Crystal	Case	Method	Remark	Shortest bond length Ru-Al [Å]	Longest bond length Ru-Al [Å]	Shortest bond length Ru-Ru [Å]	Longest bond length Ru-Ru [Å]	Bond length Ru-Br (to the adsorbate) [Å]
clean RuAl(110)	surface Ru atom (bonded to 6 Al and 4 Ru, and to Br of the adsorbate; 0.1 Å above the adsorbate-free surface's top heavy atom; one of 4 alike) beside intact adsorbed TiBr4, θ = 1.00 nm⁻²	r²SCAN+rVV10	partly dissociated, with a bond stretched by over 18%; at best metastable, as a reacted form is lower	2.57	2.61	2.97	3.00	2.74